Calculated properties

When an Ir8SbAs23(010) slab (Pm) is calculated with r2SCAN meta-GGA, the vacuum work function is 5.0 eV.
When a SrAu2Al5(101) slab (Immm) is calculated with r2SCAN meta-GGA, the vacuum work function is 3.6 eV.
When a Ti2TaC3(010) slab (Pnma) is calculated with r2SCAN meta-GGA, the vacuum work function is 3.9 eV.
We ran r2SCAN+rVV10 on a Sc5Te3(10-10) slab (P63/mcm) and found that its vacuum work function is 3.5 eV.
When the (0001) surface of CaGdO2 (R-3m) is calculated with r2SCAN+rVV10, the vacuum work function is 3.6 eV.
We ran r2SCAN meta-GGA on an AuSn3Se2(110) slab (I4/mmm) and found that its vacuum work function is 4.1 eV.
When a Zr3CBi(010) slab (Cmcm) is calculated with r2SCAN meta-GGA, the vacuum work function is 4.1 eV.
When a CaGaP(011) slab (Pnma) is calculated with r2SCAN meta-GGA, the vacuum work function is 2.7 eV.
When a ScCuZn(010) slab (Amm2) is calculated with r2SCAN meta-GGA, the vacuum work function is 4.2 eV.
We ran r2SCAN meta-GGA on a Ta2Mn(110) slab (I4/mmm) (no spin) and found that its vacuum work function is 4.5 eV.
When the (112) surface of Sc5Ga2Sb (Cmcm) is calculated with r2SCAN+rVV10, the vacuum work function is 3.8 eV.
When a TiVIr2(221) slab (Cmcm) is calculated with r2SCAN meta-GGA, the vacuum work function is 4.6 eV.
When a Nb5S8(0001) slab (P63/mmc) is calculated with r2SCAN meta-GGA, the vacuum work function is 3.8 eV.
When the (001) surface of PtCd (P4/mmm) is calculated with r2SCAN meta-GGA, the vacuum work function is 4.0 eV.
We ran r2SCAN meta-GGA on the (10-10) surface of CaY5In3 (P63/mcm) and found that its vacuum work function is 3.6 eV.
When a TbB(0001) slab (R-3m) is calculated with r2SCAN+D4, the vacuum work function is 3.8 eV.
When the (311) surface of ZrW2 (Fd-3m) is calculated with DFT (PBEsol), the vacuum work function is 4.1 eV.
When a ScPtSi(100) slab (Pnma) is calculated with r2SCAN meta-GGA, the vacuum work function is 2.8 eV.
We ran r2SCAN meta-GGA on a CuZnS2(100) slab (I-42d) and found that its vacuum work function is 5.5 eV.
When a Sr3Pt2(0001) slab (R-3) is calculated with r2SCAN+rVV10, the vacuum work function is 2.6 eV.
When the (100) surface of Cu2GeTe2S (Imm2) is calculated with r2SCAN+rVV10, the vacuum work function is 5.2 eV.
We ran r2SCAN meta-GGA on a Zr2Mn3Ni(02-21) slab (R-3m) and found that its vacuum work function is 3.9 eV.
When the (01-12) surface of Hf2V3Co (R-3m) (no spin) is calculated with r2SCAN meta-GGA, the vacuum work function is 3.7 eV.
When the (211) surface of Co4Al (I4/m) is calculated with r2SCAN meta-GGA, the vacuum work function is 4.4 eV.
We ran r2SCAN+rVV10 on a BaPd3Cu2(21-32) slab (P6/mmm) and found that its vacuum work function is 3.7 eV.
We ran r2SCAN+rVV10 on an anti-CdI2-type Ag2F(0001) slab and found that its vacuum work function is 6.8 eV.
We ran r2SCAN meta-GGA on a Ti2Ge3(111) slab (Cmce) and found that its vacuum work function is 4.5 eV.
We ran r2SCAN+rVV10 on a TiSb2(211) slab (I4/mcm) and found that its vacuum work function is 4.4 eV.
We ran r2SCAN meta-GGA on a Fe3Ir5(221) slab (Cmmm) and found that its vacuum work function is 5.1 eV.
When a Sc3HgN(110) slab (Pm-3m) is calculated with r2SCAN+rVV10, the vacuum work function is 2.7 eV.
When the (10-12) surface of Mo2Co3Si (P63/mmc) (no spin) is calculated with DFT (PBEsol), the vacuum work function is 4.4 eV.
When a BaAg4(103) slab (C2/m) is calculated with r2SCAN meta-GGA, the vacuum work function is 3.4 eV.